DFT results

Calculations on an In atom (bonded to 5 O and 1 H; to 5 O without the defect; 2.22 Å from the defect) at an O vacancy with one H 2.9 Å away (charge -1; as H on metal; the missing O was bonded to 2 In, 1 Ga and 1 Zn; the metals nearest to the vacant site are Ga at 1.4 Å, In at 2.0 Å, In at 2.2 Å, Zn at 2.4 Å and Ga at 3.2 Å) in amorphous oxide with a metal composition of In:Ga:Zn = 3:1:1 with LAK on r²SCAN geometries (remark: such values missed their lab check, which had only other elements; a learned potential made the glass; the structure isn't a minimum in HSE06; it may ionize in a larger cell; metals trap two of the electrons, and in HSE06 such forms are almost never as stable as charge +1) yield a ¹¹⁵In quadrupole coupling C_Q (eQV_zz/h) of 237 MHz. Calculations on an O atom (neighbours In at 2.09 Å (which has 4 O), In at 2.11 Å (6 O), In at 2.29 Å (5 O), In at 2.49 Å (7 O); 2.86 Å from the defect) at an O vacancy holding two H (charge 0; as two H on metals; the missing O was bonded to 2 In and 2 Ga; nearest metals In at 1.9 Å, Ga at 2.1 Å, In at 2.1 Å, Ga at 2.9 Å and Ga at 3.4 Å) in amorphous indium-gallium oxide (2:1 In:Ga) with LAK ΔSCF on r²SCAN geometries (remark: not checked against measurements; a learned potential made the glass; includes a lasting rearrangement of the glass) yield an O 1s core-level binding energy shift relative to the O average in the defect-free film of -0.86 eV. With B3LYP-D4/C-PCM with 12 explicit outer waters, we obtain for aqueous [Ru(C3H3O4)(H2O)4]⁺ (octahedral, singlet, ligand bound by 2 carboxyl O, protonated at carboxyl O; ligand, in any protonation state: malonate) a mean ruthenium–carboxyl oxygen bond length of 2.085 Å, an average Ru–OH₂ bond length of 2.153 Å, a hydrogen-bond number N_HB (donor: solute, acceptor: outer waters) of 9 and a hydrogen-bond number N_HB (donor: outer waters, acceptor: solute) of 5. With r²SCAN+rVV10//rev-vdW-DF2, we obtain for solid Nd(C12H22NO2)3 (C12H22NO2 has SMILES CCC(C=C([O-])C(C)(C)C)=NCCOC) (crystal of discrete molecules packed in P-1, 2 f.u. in the primitive cell) (remark: the same calculation in rev-vdW-DF2 missed its lab check on differences between like compounds) a molar sublimation enthalpy Δ_subH_m(298 K) of 192.2 kJ mol⁻¹. With optB88-vdW//rev-vdW-DF2, we obtain for SiH3N(CH3)2(ads) → SiH2N(CH3)2(ads) + H(ads) on MoSi2(112) (tetragonal, Si termination, Br precoverage 6.5 nm⁻²) (slab cell with a surface area of 1.24 nm²) (remark: the same calculation in rev-vdW-DF2 missed its lab check on clean surfaces' barriers; the layer has a lower arrangement that the search missed; the surface itself rearranges) a transition-state level on the energy profile, with the gas-phase reactant as zero of 0.50 eV and a ΔE_a,app (covered − clean), with gas-phase reference states of 1.33 eV. Calculations on N-on-O substitutional defect near the amorphous HfO2/amorphous InGaZn4O7 heterointerface (6.5 Å deep in the a-InGaZn4O7 layer measured from interface 2, bonded to 1 Ga, 1 In and 2 Zn) with HSE06 (remark: one site in one model; one charge is only metastable; the glass itself may hold the carrier; includes a wider rearrangement of the stack; not converged with the cell's size; an unsure charge correction; this method missed its lab check) yield a thermodynamic transition level ε(+5/+4) relative to the valence band maximum of amorphous InGaZn4O7 of 2.59 eV, a conduction band minimum of amorphous InGaZn4O7 minus the (+5/+4) charge transition level of -0.11 eV, a thermodynamic transition level ε(+5/+4) relative to the valence band maximum of amorphous HfO2 of 2.62 eV and a conduction band minimum of amorphous HfO2 minus the (+5/+4) charge transition level of 2.93 eV. Calculations on the band of the Si-O stretch of OH bonded to Si (mixed with the motion of the slab's own bonds; one mode per cell) at the reacting site after the step O-H* + O-Hf(NEtMe)3* → (O)2Hf(NEtMe)2* + HNEtMe (earlier: Hf(NEtMe)4 binds at O-H and loses NEtMe as HNEtMe) on a-SiO2 (4.1 OH/nm²) (1.5 nm² per periodic cell) with r²SCAN+rVV10 (remark: such values missed their lab check in r2SCAN+rVV10; one small patch, and a learned potential made the glass; the product may have lower forms; less sure, as it couples to atoms that were held) yield a harmonic wavenumber of 914 cm-1 and a harmonic wavenumber with deuterium substituted for hydrogen of 919 cm-1. Calculations on orthorhombic Pca2_1 Hf0.5Zr0.5O2 with La and Gd on 6.25% and 6.25% of the cation sites and compensating V_O on 3.12% of the O sites (zero external stress, random alloy modelled by one Hf14Zr14La2Gd2O62 SQS) with HSE06 (remark: not checked against measurements) yield an a-axis length of 5.291 Å, a lattice parameter b of 5.106 Å and a lattice constant c of 5.161 Å. With r²SCAN+rVV10, we obtain for tetragonal (P42/nmc) ZrO2 with Mg on 6.25% of the cation sites and Ta on 12.5% of the cation sites (stress-free, one quasi-random Zr26Ta4Mg2O64 cell) (remark: not checked against measurements) a bulk modulus K (VRH) of 189 GPa and an arithmetic mean of the Voigt and Reuss shear moduli of 67 GPa. Calculations on the Cd-Te pair (CdGa–TeP) in zinc-blende GaP (in the q = 0 charge state) with r2SCAN (remark: such values missed their lab check, which had only other elements; one k-point can split like atoms by about 0.3 eV) yield an initial-state chemical shift of the P 2p binding energy with respect to the defect-free host, averaged over 3 atoms located 3.1 Å from the center of the defect of -0.42 eV, an initial-state chemical shift of the Ga 2p binding energy with respect to the defect-free host, averaged over 3 atoms located 3.3 Å from the center of the defect of 0.22 eV, an initial-state chemical shift of the Ga 2p binding energy with respect to the defect-free host, averaged over 2 atoms located 4.0 Å from the center of the defect of -0.09 eV, an initial-state chemical shift of the Ga 2p binding energy with respect to the defect-free host, averaged over 3 atoms located 4.8 Å from the center of the defect of -0.14 eV and an initial-state chemical shift of the P 2p binding energy with respect to the defect-free host, averaged over 3 atoms located 5.1 Å from the center of the defect of 0.11 eV. With RPBE//r²SCAN+rVV10, we obtain for the etch reaction LaCl3(s) + 2 PF3(g) → LaCl3(PF3)2(g) of bulk LaCl3 (P63/m) (remark: only r2SCAN+rVV10 has a lab check's verdict) an overall reaction energy per atom removed of 1.35 eV. With optB86b-vdW on r²SCAN geometries, we obtain for Nb diffusing by the vacancy mechanism in RhAl (#221) (Al sublattice, paired with V_Al, rich limits at the elemental references or the onset of spontaneous vacancy formation, other compounds not considered) (remark: the same calculation in r2SCAN missed its lab check; diffusion in real samples may be far faster) an E_a for diffusion, equilibrium c_v, Rh-rich of 2.72 eV and an E_a for diffusion, equilibrium c_v, Al-rich of 4.45 eV. Calculations on the ligand transfer F* + SiHCl(CH3)2 → Cl* + SiHF(CH3)2, which hands Cl to a top Al atom (originally bonded to 2 O and 2 F) on amorphous Al2O3 with 7.2 F/nm² (1.11 nm² slab cell) with ωB97M-V//r²SCAN+rVV10 (remark: not checked against measurements; one patch of a glass that a learned potential made; the surface is metastable, as it has a lower form) yield an energy of the most stable bound state found, relative to the separated reactants of -1.30 eV and a ΔE (most strongly bound state found → separated products) of 1.13 eV. Calculations on CaO:Zn (rock salt, 4 Zn_Ca in 16 f.u.) (one quasi-random cell, stress-free, space group Cm, pseudocubic axes a ≤ b ≤ c, single domain at 0 K and fixed strain) with LDA (remark: not checked against measurements; functionals give different space groups; the cell is polar, so this may be a frozen ferroelectric's response) yield a large-signal ε_r (E ∥ b, ±1 MV/cm) of 34.3, a P_ind along b (E = 1 MV/cm, stiffer sense) of 2.94 μC/cm², a b-axis energy storage density (ESD) at 1 MV/cm in the stiffer sense of 1.45 J/cm³, an induced polarization along b at 1 MV/cm for the field polarity with the larger response of 2.96 μC/cm² and a stored energy density at 1 MV/cm along the b axis for the softer field polarity of 1.46 J/cm³. Calculations on cyclo[CCH2CH2CHCHCH2CH2CH](ads) + O(ads) → cyclo[CCH2CH2CHCHCH2CHCH](ads) + OH(ads) on Rh(100) with harmonic transition-state theory on optB88-vdW//rev-vdW-DF2 (remark: the same calculation in rev-vdW-DF2 missed its lab check on barriers) yield a 200 °C forward rate constant per site at unit coverages, log10(k/s⁻¹) of 2.3, a 300 °C forward rate constant per site at unit coverages, log10(k/s⁻¹) of 4.1, a 400 °C forward rate constant per site at unit coverages, log10(k/s⁻¹) of 5.4 and a log10 of the reverse reaction rate per site in s⁻¹ at unit coverages and 300 °C of -0.6. Calculations on the reaction Si-CH3 + HBr → Si-Br + CH4 of one molecule with one Si-CH3 bond in porous organosilicate glass (SiCOH) with a CH3:Si ratio of 2:3 (Si27C18O45H54 model) (one bond chosen as representative, 1.84 Å long, coordination 3 O + 1 C at the attacked Si and 3 H + 1 Si at the leaving C, angles to the bond at that C 110°, 110°, 112°) with PBE0-D3(BJ) on r²SCAN+rVV10 geometries (remark: barely checked against measurements; the glass is a bond-switching model; probably about 0.2 eV too low, to judge by coupled cluster on molecules) yield a TS energy (relative to the isolated molecule and bare glass) of 1.67 eV and an energy barrier relative to the most stable pre-reaction complex at the bond of 2.02 eV.